r2SCAN+rVV10 predicts that an unsupported (010) nanosheet comprising 6 cationic layers of orthorhombic Pca21-ZrO₂ (polar axis along c, under -1.5% biaxial strain, clean surfaces) (remark: this method missed its lab check) has a Δd_1,2/d_bulk (cation layers counted from the surface, average of both surfaces) of -2.7 %, a Δd_2,3/d_bulk (cation layers counted from the surface, average of both surfaces) of 0.3 % and a Δd_3,4/d_bulk (cation layers counted from the surface, average of both surfaces) of -0.4 %.

ωB97M-V//ωB97X-D3(BJ) gives the gas-phase dissociation WBr6 → WBr5 + Br (remark: not checked against measurements; far from the other functionals) a bond dissociation energy at 0 K of 0.96 eV.

r2SCAN+rVV10 gives a loss peak (mostly the Si-H stretch of SiH bonded to three Si) in the infrared difference spectrum (after less before, reacting groups only, field normal to the surface, 20 cm-1 line width) of the step AsH3(g) → AsH2* + H* (at two bonded surface atoms (bare Si and bare Si)) on otherwise H-covered Si(110) (1.3 nm² cell) (remark: not checked against measurements; this method's intensities are noisy on Si and Ge, and weak ones by twofold or more; the product may have lower forms) an equivalent single-line IR intensity of the bleach (peak-height basis, per cell) of 15 km/mol.

PBEsol ΔSCF on HSE06 geometries gives an O atom (bonded to 2 Si at 1.63 to 1.65 Å with an angle of 153°; 3.2 Å from the defect's centre; 0.9 Å into the amorphous SiO2 from the interface) at an N dangling bond (backed by two Si) with Se in place of the N (charge 0; 2.1 Å into the amorphous SiO2 from the interface) in a stack of crystalline Si(001) with a nitrided SiO₂ overlayer (remark: atoms' shifts narrowly missed their lab check; one small model of the interface) an O 1s chemical shift from the average binding energy in the bulk-like region of the amorphous SiO₂ in the absence of the defect of -0.71 eV, an O 1s initial-state shift with respect to the average binding energy in the interior of the amorphous SiO₂ without the defect of 0.26 eV and a final-state contribution to the O 1s core-level shift relative to the mean line inside defect-free amorphous SiO₂ of -0.97 eV.

HSE06-D3(BJ)//r2SCAN+rVV10 gives the reaction NH2(g) + H* → NH3(g) (abstraction by a radical) at a surface N adatom on 2×2-reconstructed AlN(0001) surface with N adatoms and H coverage (surface cell area 1.00 nm²) (remark: not checked against measurements) an E(separated products) − E(separated reactants) of 0.32 eV.

r²SCAN gives an O atom (bonded to 1 In, 1 Ga and 2 Zn; 3.32 Å from the defect) at an O vacancy (charge 0; the missing O was bonded to 1 In and 3 Zn; nearest metals Zn at 1.7 Å, Zn at 1.9 Å, In at 2.0 Å, Zn at 2.5 Å and Ga at 3.5 Å) in InGaZnO₄ in the amorphous phase (remark: such values missed their lab check; a learned potential made the glass; it may ionize in a larger cell) an oxygen-17 quadrupolar coupling C_Q of -2.28 MHz and an asymmetry ηQ of the quadrupole coupling tensor of 0.53.

r2SCAN-D4//ωB97X-D3(BJ) gives the gas-phase dissociation TaCl(OEt) → TaCl + OEt (remark: not checked against measurements; a ground state's spin is unsure; a structure keeps a stray imaginary mode) a bond dissociation energy at 0 K of 5.56 eV.

ωB97M-V on a saddle from the learned potential OrbMol-v2 gives the oxidative addition MoBr₄(g) + NH₃(g) → MoH(NH₂)Br₄(g) (remark: not checked against measurements; DFT didn't confirm this saddle) a transition-state electronic energy relative to the separated reactants (triplet path) of 219.5 kJ/mol.